rhombohedral Ba1 Gd1 O3 in No. 167 / r2SCAN / density of states within about 0.4 eV of the Fermi level: 0.346 states/eV per atom / spin polarisation near the Fermi level: 94.26 % / largest spin moment on one atom: 6.556 μB
triclinic C3 Hf2 Zr2 in No. 2, V(C)[0] (next to 4 Hf and 2 Zr), 28-atom simulation cell / r2SCAN+rVV10 / density of states within about 0.4 eV of the Fermi level: 0.340 states/eV per atom
Sn2GeSi in Cm, neutral Sn vacancy (next to 3 Ge and 1 Sn), 24-atom cell / HISS / density of states within about 0.4 eV of the Fermi level: 0.133 states/eV per atom
cubic N1 Ti3 Zn3 in No. 227, Mg(Zn) (6-fold site), sublattice concentration 1/12 / HSE06 / density of states within about 0.4 eV of the Fermi level: 0.497 states/eV per atom
orthorhombic C5 Cr1 Mo3 W1 in No. 38, Co(Cr), sublattice concentration 1/5 / optPBE-vdW / density of states within about 0.4 eV of the Fermi level: 0.284 states/eV per atom
rhombohedral Sb in R-3m, Sc substituting for Sb, 1.85% Sc / PBEsol (remark: doubtful: the k-mesh, or the interpolation on it, may be too coarse) / density of states within about 0.4 eV of the Fermi level: 0.249 states/eV per atom
VWTaC3 in P3m1, Sn substituting for V, 1 in 4 / LDA / density of states within about 0.4 eV of the Fermi level: 0.461 states/eV per atom
Sc4GeSe3 in I4/mmm, neutral N interstitial, 32-atom cell / mBEEF / density of states within about 0.4 eV of the Fermi level: 0.364 states/eV per atom
trigonal Al1 Cu1 Ni1 Zr1 in No. 164 / HSE06 / density of states within about 0.4 eV of the Fermi level: 0.398 states/eV per atom
NbWSe2Te2 in P3m1 / r2SCAN+rVV10 / density of states within about 0.4 eV of the Fermi level: 0.434 states/eV per atom
tetragonal Ge1 Mg2 Rh4 Zr1 in No. 123, Nb(Zr), sublattice concentration 1/4 / r2SCAN / density of states within about 0.4 eV of the Fermi level: 0.319 states/eV per atom
W2TiMoS8 in Pmm2, neutral H interstitial, 24-atom cell / r2SCAN-L / density of states within about 0.4 eV of the Fermi level: 0.198 states/eV per atom
ScPtAl in Pnma / r2SCAN / density of states within about 0.4 eV of the Fermi level: 0.479 states/eV per atom
tetragonal Ge1 Ti1 V1 in No. 129, Si(Ge), sublattice concentration 1/8 / r2SCAN / density of states within about 0.4 eV of the Fermi level: 0.566 states/eV per atom
orthorhombic Ga3 Sc4 Si1 in No. 25 / HSE12s / density of states within about 0.4 eV of the Fermi level: 0.558 states/eV per atom
tetragonal In1 Ni2 U2 in No. 127 / r2SCAN / density of states within about 0.4 eV of the Fermi level: 1.282 states/eV per atom / largest spin moment on one atom: 1.949 μB